DFT results

a-SiO$_{2}$ with an OH site density of 4.1 sites/nm², reaction O-H* + Zr(NMe2)4 → O-Zr(NMe2)3* + HNMe2 (Zr(NMe2)4 = tetrakis(dimethylamido)zirconium) at a full inhibitor layer of bis(dimethylamino)dimethylsilane (bound by SiMe2(NMe2)2 + H* → SiC4H12N* + C2H7N; 2.1 per nm²), less one molecule per cell,, A = 1.45 nm² per cell / HSE06-D3(BJ)//r2SCAN+rVV10 (remark: not checked against measurements; one patch of a glass that a learned potential made; the reference layer relaxed to a lower form; the slab has a lower form) / ΔE, separated reactants → adsorbed products -2.12 eV / net reaction energy with reactants and products at infinite separation -1.51 eV
Ru(0001) with 4.0 F per nm² on its terrace, etch step *RuO2F + *F → RuO2F2(g) (the Ru is an adatom, and takes F from the terrace), 1.01 nm² cell / rev-vdW-DF2//r2SCAN+rVV10 (remark: not checked against measurements) / E$_{rxn}$ to the isolated products 4.98 eV
NH$_{3}$* + I* → NH$_{2}$* + HI* step on the (111) surface of Ni / r2SCAN+rVV10//rev-vdW-DF2 (remark: not checked against measurements) / ΔE$_{rxn}$ (species adsorbed separately) 2.20 eV
the reaction Ti(CH2)Cl3* → TiCl3* + CH2* on Si-terminated C54-TiSi2(111) / r2SCAN+rVV10//rev-vdW-DF2 (remark: this method puts whole depositions too far uphill) / ΔE$_{rxn}$ (species adsorbed separately) -0.03 eV
a-Al$_{2}$O$_{3}$ with an OH site density of 7.2 sites/nm², reaction [C5HF6O2]* + MoO2Cl2 → Cl* + [C5HF6O2]MoO2Cl at a full inhibitor layer of hexafluoroacetylacetone (enol) (bound by Hhfac + OH* → C5HO2F6* + H2O; 2.7 per nm²), less one molecule per cell,, A = 1.11 nm² per cell / r2SCAN+rVV10 (remark: not checked against measurements; one patch of a glass that a learned potential made; the slab has a lower form) / net reaction energy with reactants and products at infinite separation 1.03 eV
CH$_{3}$C(CH)CH(a) → CH$_{3}$CCH(a) + CH(a) on the molybdenum (110) surface / optB88-vdW//rev-vdW-DF2 (remark: not checked against measurements) / ΔE$_{rxn}$ (species adsorbed separately) -1.09 eV
clean platinum (111) surface, reaction Hf(OtBu)4 → C16H35HfO4* + H* (by C-H scission; Hf(OtBu)4 = tetrakis(tert-butoxo)hafnium), A = 1.67 nm² per cell / RPBE//r2SCAN+rVV10 (remark: not checked against measurements; its electronic state is in doubt) / ΔE, separated reactants → adsorbed products 2.37 eV
the reaction SiH2Cl* → SiH2* + Cl* on Mo/Si-terminated tetragonal MoSi2(110) / r2SCAN+rVV10//rev-vdW-DF2 (remark: not checked against measurements) / ΔE$_{rxn}$ (species adsorbed separately) -0.58 eV
the reaction CHCHO* → HCO* + CH* on Rh(211) / rev-vdW-DF2 (remark: not checked against measurements) / ΔE$_{rxn}$ (species adsorbed separately) -0.44 eV
GaAs(110), with one OH on each top Ga and one H on each top As, etch step *Ga + *OH + HI(g) → *Ga-I + H2O(g) (HI turning OH into H2O), surface area of 1.35 nm² per cell / r2SCAN+rVV10 (remark: not checked against measurements; the surface is metastable, as it has a lower form) / reaction energy ΔE = E(separated products) − E(separated reactants) -1.03 eV / ΔE$_{rxn}$ (separated reactants → adsorbed products, before desorption) -1.58 eV / ΔE$_{des}$ of the gaseous product 0.55 eV
a-Si$_{3}$N$_{4}$ with 4.3 NH$_{2}$/nm² and 4.3 NH/nm², reaction N-H* + MoO2Cl2 → N-MoO2Cl* + HCl at a full inhibitor layer of butyltrihydroxysilane (bound by Si(nBu)(OH)3 + NH2* → SiC4H11O3* + NH3; 3.4 per nm²), A = 1.16 nm² per cell / r2SCAN+rVV10 (remark: not checked against measurements; its edge-sharing tetrahedra may be unusually reactive; one patch of a glass that a learned potential made; other bonds change too; the separated products may be too high; the slab has a lower form) / net reaction energy with reactants and products at infinite separation 1.50 eV
reaction CuCl* + SiH3* → Cu* + SiH3Cl* on Cu(111) / r2SCAN+rVV10//rev-vdW-DF2 (remark: this method puts whole depositions too far uphill) / ΔE$_{rxn}$ (species adsorbed separately) 0.64 eV